| Crystal | System | Functional | Shortest bond of Ba (at its best place at the wall) [Å] | Bader charge of Ba (at its best place at the wall) [e] | Shortest bond of Ba (in its preferred domain) [Å] | Bader charge of Ba (in its preferred domain) [e] |
|---|---|---|---|---|---|---|
| Ba replacing Al at the 180° (11-20) DW in wurtzite-phase AlN | inversion boundary with armchair structure, defects carrying charge -1, one in each 107 Å² of the wall plane | r2SCAN+rVV10 | 2.40 | 1.27 | 2.40 | 1.27 |